Ag2Cd2Be2AlBS8 (space group P-4) was studied in r2SCAN+rVV10, where its shear modulus equals 31 GPa and its Young's modulus equals 82 GPa. Within r²SCAN, Mg2Ti5ReN8 (space group Immm) is found to have a shear modulus of 180 GPa and a Young's modulus of 440 GPa. TlScTe2 (space group R-3m) was studied in r2SCAN+rVV10, where its shear modulus equals 24 GPa and its Young's modulus equals 59 GPa. Within r²SCAN, Nb3Co3CuInSn2 (space group Imm2) is found to have a shear modulus of 72 GPa and a Young's modulus of 189 GPa. Ba2(O2)2·H2O (space group Fmm2) was studied in r²SCAN, where its shear modulus equals 12 GPa and its Young's modulus equals 34 GPa. Within r²SCAN, Nd2Os3B5 (space group C2) is found to have a shear modulus of 86 GPa and a Young's modulus of 222 GPa. Sr8ON4 (space group F-43m) was studied in r2SCAN+rVV10, where its shear modulus equals 18 GPa and its Young's modulus equals 49 GPa. Ti2CoAl3 (space group R-3m) was studied in r²SCAN, where its shear modulus equals 96 GPa and its Young's modulus equals 228 GPa. Li8Ge2TeSe7 (space group Pmn2_1) was studied in r2SCAN+rVV10, where its shear modulus equals 13 GPa and its Young's modulus equals 33 GPa. K2AuBi (space group Cmcm) was studied in r²SCAN, where its shear modulus equals 7 GPa and its Young's modulus equals 19 GPa. Within r²SCAN, Ag2BiO4 (space group C2/c) is found to have a shear modulus of 40 GPa and a Young's modulus of 109 GPa. Within r2SCAN+rVV10, Ba4N2Cl (space group R-3m) is found to have a shear modulus of 6 GPa and a Young's modulus of 18 GPa.